Formula, Symmetry, Functional, Shear modulus (Hill average) [GPa], Young's modulus (Hill average) [GPa], Highest zone-centre vibration of the computed cell [cm⁻¹], Energy of mixing from Cd2HgTe3 and Cd2ZnTe3 in the Pm structure [meV/atom], Poisson's ratio (Hill average), Longitudinal speed of sound in a polycrystal [km/s]
monoclinic Cd4HgTe6Zn, "Pm, #6", PET-OMAD-S (machine-learned potential), 14.37, 38.60, 174.3, 2.077, 0.343, 3.122